Calculated properties

crystal	space group	case	theory	remark	Marcus hole-capture barrier, q = 0 [eV]
monoclinic hafnium oxide	No. 14	Cu_i defect, net spin 0 μB at charge +1 and 1 μB at charge 0	r²SCAN	one charge is never the lowest (negative U); the host also self-traps holes; from an extrapolated curve; such barriers missed their lab check, and real ones can be far lower	2.25